Computed values

## triclinic BiInI2Br4 (P1), 2D sheet, 2L
PBE0@PBE results
ionization energy: 7.69 eV

## monoclinic YSc2AlN4 (P2/m)
PBEsol results
shear modulus (Hill average): 137.8 GPa
Young's modulus (Hill average): 336.6 GPa
highest zone-centre vibration of the computed cell: 686.5 cm⁻¹
Poisson's ratio (Hill average): 0.221
longitudinal speed of sound in a polycrystal: 8.979 km/s
transverse speed of sound in a polycrystal: 5.374 km/s

## rutile TiO2 (P4_2/mnm), (001) slab, 5.9 Å slab
PW91 results
electron affinity: 4.10 eV
observed: TiO2 (rutile, P42/mnm): electron affinity = 4 eV (single crystal, vacuum-reduced n-type, derived using Au work function 4.9 eV, Au Schottky barrier height)

## trigonal BaSrMnSnO6 (P3m1)
PBE results
density: 5.393 g/cm³
mean distance to the nearest neighbour: 2.114 Å
lattice constant a: 5.782 Å
lattice constant c: 5.259 Å
mean distance from Ba to its 9 nearest neighbours: 2.891 Å
mean distance from Sr to its 9 nearest neighbours: 2.827 Å